Computed values

formula; space group; case; functional; remark; average electron effective mass [m₀]
AlFeBi2O6; Pmm2; -; DFT-LDA; "not the ground state; doubtful"; 2.04
InAgSSe; Cc; constrained to the AgGaSSe lattice; DFT-LDA; -; 0.11
cubic NbScPb2O6; Fm-3m; -; GGA-PBEsol; -; 0.27
Sb2S3; -; 2D sheet, under an in-plane biaxial strain of +1.6%; GGA-PBE; -; 0.22
BAlAsSb; R3m; -; PBE+D3; -; 0.33
double perovskite MoCaBa2O6; -; (001)-plane biaxial strain: -3%; SCAN; -; 0.89
ZnCdSe2; P-4m2; (001)-plane biaxial strain: +3%; GGA-PBEsol; -; 0.07
InBi2SbTe6; -; 2D sheet; r2SCAN meta-GGA; -; 0.33
Sn4S7Se; Cm; under uniaxial strain of +2% in the [001] direction; r2SCAN meta-GGA; -; 0.40
AlIn4P4As; Imm2; -; GGA-PBE; -; 0.06
SnZr3O8; R-3; -; PW91; -; 0.85
Zn2SSe; P3m1; +0.5% biaxial strain in the (0001) plane; r2SCAN meta-GGA; -; 0.17
NbScO4; P-4m2; -; GGA-PBE; doubtful; 0.62
Cd5MgS5Se; P3m1; at 0.5 GPa; r2SCAN meta-GGA; -; 0.18
rhombohedral BiAlO3; R3c; -2.25% biaxial strain in the (0001) plane; GGA-PBEsol; -; 0.36
ZrHfS4; -; 2D sheet, under an in-plane biaxial strain of +1.5%; r2SCAN meta-GGA; doubtful; 0.58